Calculated properties

FeGeScSiZr in Cm / MS0 (remark: doubtful: it includes the strain energy of another functional's geometry) / energy of mixing from ScZrFeGe2 and ScZrFeSi2 in the C2/m structure: 2.549 meV/atom